DFT results

## Li2AuGe in F-43m
r²SCAN + Boltzmann transport with electron-phonon scattering results
remark: this method missed its lab check
electron-phonon resistivity ρ_e-ph at T = 295 K: 12.7 μΩ cm
λ_mfp at 295 K, from ρλ/ρ_e-ph: 8.64 nm

## half-Heusler HfRuSb
r²SCAN + Boltzmann transport with electron-phonon scattering results
remark: this method missed its lab check
electron-phonon resistivity ρ_e-ph at T = 295 K: 55.6 μΩ cm
λ_mfp at 295 K, from ρλ/ρ_e-ph: 1.89 nm

## B2 ScRu
RPBE + Boltzmann transport with electron-phonon scattering results
remark: the same calculation in r2SCAN missed its lab check
electron-phonon resistivity ρ_e-ph at T = 295 K: 8.58 μΩ cm
λ_mfp at 295 K, from ρλ/ρ_e-ph: 7.49 nm

## LiBi in P4/mmm
PBEsol + Boltzmann transport with electron-phonon scattering results
remark: the same calculation in r2SCAN missed its lab check
a-axis phonon-limited resistivity at 295 K: 7.50 μΩ cm
phonon-limited electrical resistivity along c at 295 K: 19.3 μΩ cm
phonon-limited resistivity 3/Tr(σ) at 295 K: 9.42 μΩ cm
λ_mfp at 295 K, from ρλ/ρ_e-ph: 9.98 nm

## CsCl-type MgAu
RPBE + Boltzmann transport results
remark: the same calculation in r2SCAN missed its lab check
electron-phonon resistivity ρ_e-ph at T = 295 K: 6.10 μΩ cm
electron-phonon resistivity ρ_e-ph at T = 373 K: 7.76 μΩ cm
electron-phonon resistivity ρ_e-ph at T = 673 K: 14.1 μΩ cm

## A15 Mo3Sn in Pm-3n
r²SCAN + Boltzmann transport results
remark: this method missed its lab check
electron-phonon resistivity ρ_e-ph at T = 295 K: 17.7 μΩ cm
electron-phonon resistivity ρ_e-ph at T = 373 K: 22.9 μΩ cm
electron-phonon resistivity ρ_e-ph at T = 673 K: 42.5 μΩ cm

## L1₂-ordered Pt3Ag
r²SCAN + Boltzmann transport results
remark: this method missed its lab check
electron-phonon resistivity ρ_e-ph at T = 295 K: 9.07 μΩ cm
electron-phonon resistivity ρ_e-ph at T = 373 K: 11.4 μΩ cm
electron-phonon resistivity ρ_e-ph at T = 673 K: 19.6 μΩ cm

## LiPdAl2 in Fm-3m
r²SCAN + Boltzmann transport with electron-phonon scattering results
remark: this method missed its lab check
electron-phonon resistivity ρ_e-ph at T = 295 K: 5.73 μΩ cm
λ_mfp at 295 K, from ρλ/ρ_e-ph: 18.8 nm

## LiAu3 in Pm-3m
PBEsol + Boltzmann transport with electron-phonon scattering results
remark: the same calculation in r2SCAN missed its lab check
electron-phonon resistivity ρ_e-ph at T = 295 K: 7.62 μΩ cm
λ_mfp at 295 K, from ρλ/ρ_e-ph: 17.3 nm

## Li2PtGa in F-43m
RPBE + Boltzmann transport results
remark: the same calculation in r2SCAN missed its lab check
electron-phonon resistivity ρ_e-ph at T = 295 K: 9.73 μΩ cm
electron-phonon resistivity ρ_e-ph at T = 373 K: 12.5 μΩ cm
electron-phonon resistivity ρ_e-ph at T = 673 K: 23.0 μΩ cm

## SrPb in Cmcm, cell edges c, a, b in order of increasing length
RPBE + Boltzmann transport with electron-phonon scattering results
remark: the same calculation in r2SCAN missed its lab check
a-axis phonon-limited resistivity at 295 K: 40.6 μΩ cm
ρ_b(295 K), phonon-limited: 70.4 μΩ cm
phonon-limited electrical resistivity along c at 295 K: 28.3 μΩ cm
phonon-limited resistivity 3/Tr(σ) at 295 K: 40.5 μΩ cm
λ_mfp at 295 K, from ρλ/ρ_e-ph: 8.20 nm

## LaNi2Si in R-3m
r²SCAN + Boltzmann transport results
remark: this method missed its lab check
a-axis phonon-limited resistivity at 295 K: 12.2 μΩ cm
phonon-limited electrical resistivity along c at 295 K: 47.0 μΩ cm
phonon-limited electrical resistivity at 295 K, averaged over directions: 16.2 μΩ cm

## Ta2AlC MAX phase in P63/mmc
r²SCAN + Boltzmann transport results
remark: this method missed its lab check
a-axis phonon-limited resistivity at 295 K: 9.72 μΩ cm
phonon-limited electrical resistivity along c at 295 K: 51.6 μΩ cm
phonon-limited electrical resistivity at 295 K, averaged over directions: 13.3 μΩ cm

## YGa2 in P6/mmm
r²SCAN + Boltzmann transport with electron-phonon scattering results
remark: this method missed its lab check; the lattice has imaginary phonons at 295 K in one or more functionals; the phonons aren't converged
a-axis phonon-limited resistivity at 295 K: 22.8 μΩ cm
phonon-limited electrical resistivity along c at 295 K: 48.6 μΩ cm
phonon-limited resistivity 3/Tr(σ) at 295 K: 27.7 μΩ cm
λ_mfp at 295 K, from ρλ/ρ_e-ph: 5.51 nm

## D019 Ni3Sn
RPBE + Boltzmann transport results
remark: the same calculation in r2SCAN missed its lab check
a-axis phonon-limited resistivity at 295 K: 19.6 μΩ cm
phonon-limited electrical resistivity along c at 295 K: 7.58 μΩ cm
phonon-limited electrical resistivity at 295 K, averaged over directions: 12.8 μΩ cm

## Li2PdIn in F-43m
r²SCAN + Boltzmann transport with electron-phonon scattering results
remark: this method missed its lab check
electron-phonon resistivity ρ_e-ph at T = 295 K: 8.30 μΩ cm
λ_mfp at 295 K, from ρλ/ρ_e-ph: 10.9 nm

## Ni2ZrSn in Fm-3m
PBEsol + Boltzmann transport with electron-phonon scattering results
remark: the same calculation in r2SCAN missed its lab check
electron-phonon resistivity ρ_e-ph at T = 295 K: 56.5 μΩ cm
λ_mfp at 295 K, from ρλ/ρ_e-ph: 2.38 nm

## cubic Laves phase Al2Lu in Fd-3m
r²SCAN + Boltzmann transport results
remark: this method missed its lab check
electron-phonon resistivity ρ_e-ph at T = 295 K: 20.5 μΩ cm
electron-phonon resistivity ρ_e-ph at T = 373 K: 26.6 μΩ cm
electron-phonon resistivity ρ_e-ph at T = 673 K: 47.2 μΩ cm

## Pd5ZnP in P4/mmm
r²SCAN + SOC + Boltzmann transport results
remark: the same calculation in r2SCAN missed its lab check
a-axis phonon-limited resistivity at 295 K: 13.3 μΩ cm
phonon-limited electrical resistivity along c at 295 K: 10.8 μΩ cm
phonon-limited electrical resistivity at 295 K, averaged over directions: 12.4 μΩ cm

## PtCu3 in Pm-3m
r²SCAN + Boltzmann transport results
remark: this method missed its lab check
electron-phonon resistivity ρ_e-ph at T = 295 K: 3.14 μΩ cm
electron-phonon resistivity ρ_e-ph at T = 373 K: 4.01 μΩ cm
electron-phonon resistivity ρ_e-ph at T = 673 K: 7.25 μΩ cm

## CrB-type TaB
r²SCAN + Boltzmann transport results
remark: this method missed its lab check
a-axis phonon-limited resistivity at 295 K: 11.5 μΩ cm
ρ_b(295 K), phonon-limited: 8.05 μΩ cm
phonon-limited electrical resistivity along c at 295 K: 7.72 μΩ cm
phonon-limited electrical resistivity at 295 K, averaged over directions: 8.81 μΩ cm

## L12 TaIr3
r²SCAN + Boltzmann transport with electron-phonon scattering results
remark: this method missed its lab check
electron-phonon resistivity ρ_e-ph at T = 295 K: 7.73 μΩ cm
λ_mfp at 295 K, from ρλ/ρ_e-ph: 17.8 nm

## AlB2-type ScB2 in P6/mmm
RPBE + Boltzmann transport results
remark: the same calculation in r2SCAN missed its lab check
a-axis phonon-limited resistivity at 295 K: 8.12 μΩ cm
phonon-limited electrical resistivity along c at 295 K: 9.14 μΩ cm
phonon-limited electrical resistivity at 295 K, averaged over directions: 8.43 μΩ cm

## B2 LaMg in Pm-3m
r²SCAN + Boltzmann transport with electron-phonon scattering results
remark: this method missed its lab check; the phonons aren't converged
electron-phonon resistivity ρ_e-ph at T = 295 K: 60.1 μΩ cm
λ_mfp at 295 K, from ρλ/ρ_e-ph: 2.66 nm

## W2CoB2 in Immm
RPBE + Boltzmann transport results
remark: the same calculation in r2SCAN missed its lab check
a-axis phonon-limited resistivity at 295 K: 19.3 μΩ cm
ρ_b(295 K), phonon-limited: 14.5 μΩ cm
phonon-limited electrical resistivity along c at 295 K: 26.3 μΩ cm
phonon-limited electrical resistivity at 295 K, averaged over directions: 18.9 μΩ cm

## AlB2-type NbB2
r²SCAN + Boltzmann transport with electron-phonon scattering results
remark: this method missed its lab check
a-axis phonon-limited resistivity at 295 K: 9.81 μΩ cm
phonon-limited electrical resistivity along c at 295 K: 9.72 μΩ cm
phonon-limited resistivity 3/Tr(σ) at 295 K: 9.78 μΩ cm
λ_mfp at 295 K, from ρλ/ρ_e-ph: 6.16 nm

## hcp Ru in P63/mmc
r²SCAN + SOC + Boltzmann transport results
a-axis phonon-limited resistivity at 295 K: 7.20 μΩ cm
phonon-limited electrical resistivity along c at 295 K: 5.51 μΩ cm
phonon-limited electrical resistivity at 295 K, averaged over directions: 6.53 μΩ cm

## V3PN in Cmcm
PBEsol + Boltzmann transport results
remark: the same calculation in r2SCAN missed its lab check; the phonons aren't converged; the mean free path is too short for Boltzmann transport to be reliable
a-axis phonon-limited resistivity at 295 K: 77.7 μΩ cm
ρ_b(295 K), phonon-limited: 114 μΩ cm
phonon-limited electrical resistivity along c at 295 K: 56.1 μΩ cm
phonon-limited electrical resistivity at 295 K, averaged over directions: 76.0 μΩ cm

## LuRh3B2 in P6/mmm
r²SCAN + SOC + Boltzmann transport results
remark: the same calculation in r2SCAN missed its lab check; the mean free path is too short for Boltzmann transport to be reliable
a-axis phonon-limited resistivity at 295 K: 90.4 μΩ cm
phonon-limited electrical resistivity along c at 295 K: 15.8 μΩ cm
phonon-limited electrical resistivity at 295 K, averaged over directions: 35.1 μΩ cm

## ZrAu3 in Pmmn, with the a axis shorter than b
r²SCAN + Boltzmann transport results
remark: this method missed its lab check
a-axis phonon-limited resistivity at 295 K: 32.1 μΩ cm
ρ_b(295 K), phonon-limited: 20.1 μΩ cm
phonon-limited electrical resistivity along c at 295 K: 42.5 μΩ cm
phonon-limited electrical resistivity at 295 K, averaged over directions: 28.7 μΩ cm

## LiAg2Al in Fm-3m
PBEsol + Boltzmann transport results
remark: the same calculation in r2SCAN missed its lab check
electron-phonon resistivity ρ_e-ph at T = 295 K: 4.60 μΩ cm
electron-phonon resistivity ρ_e-ph at T = 373 K: 5.95 μΩ cm
electron-phonon resistivity ρ_e-ph at T = 673 K: 11.0 μΩ cm

## B20 CoSi in P213
r²SCAN + Boltzmann transport with electron-phonon scattering results
remark: this method missed its lab check
electron-phonon resistivity ρ_e-ph at T = 295 K: 72.3 μΩ cm
λ_mfp at 295 K, from ρλ/ρ_e-ph: 15.7 nm